[HSE06] N_O with an additional H near the a-SiO2/a-InGaZnO4 interface, model 2, 6.4 Å from interface 1 on the amorphous InGaZnO4 side (remark: one site in one model; a metastable level; the glass itself may hold the carrier; the defect moves or rebonds away from this site; an unsure charge correction; its depth differs with its charge; this method missed its lab check): ε(+4/+2) − E_VBM, a-InGaZnO4 = 2.12 eV